Calculated properties

## Mg/Ta co-substituted GaN in the layered hexagonal phase, kept flat, with cation-site fractions of 33.3% and 16.7%, respectively, zero external stress, random alloy modelled by one Ga24Mg16Ta8N48 SQS
r2SCAN+rVV10 results
mean Bader charge of Ga: 1.69 e
mean Bader charge of Ta: 2.55 e
mean Bader charge of Mg: 1.71 e
mean Bader charge of N: -1.84 e

## amorphous Al2O3 bearing 7.2 OH groups per square nanometer, surface Al atom (bonded to 5 O, and to N of the adsorbate; 1.8 Å below the adsorbate-free surface's top heavy atom) beside intact adsorbed SiH(NMe2)3, at a coverage of 0.90/nm²
PBEsol ΔSCF on r2SCAN+rVV10 geometries results
remark: its lab check passed, but had no case like this; one small patch, and a learned potential made the glass; the surface is metastable, as it has a lower form; its calibration, in a metal, may not carry over
core-level Al 2p3/2 binding energy (from the vacuum level of the adsorbate-free surface, calibrated to one measured line): 79.53 eV